crystal; system; theory; remark; Bader charge of the Y atom [e]; total ligand charge by Bader partitioning [e]; outward relaxation of the Y atom [Å]; shortest bond distance from the Y atom to the surface [Å]; number of unbroken bonds between the Y atom and the surface
clean bixbyite Y2O3(111); top Y atom (originally bonded to 5 O) carrying 3 SCH3 (the surface has 3 H on its O atoms), 1.94 nm² supercell; r2SCAN+rVV10; a state may be metastable; 2.15; -2.25; 0.09; 2.13; 4